Calculated properties

Within DFT (r2SCAN), Li on Ga's site next to Mn on Ga's site in wurtzite GaN (P63mc) (charge -2, Cs symmetry, local vibrational mode: the 3rd highest of 8, in a phonon gap) is found to have a KE(defect Li)/KE(mode) of 0.48, a proportion of the vibrational mode's kinetic energy carried by an N neighbour 2.01 Å away from the Li of the defect (greater share of 2 such neighbours) of 0.17, a fraction of the mode's kinetic energy on an N atom 2.01 Å from the defect's Li (smaller fraction of 2 such atoms) of 0.11, a modal KE fraction (N neighbour, 2.03 Å from defect Li) of 0.09 and a polar angle θ of the displacement relative to c (defect Li) of 28 deg.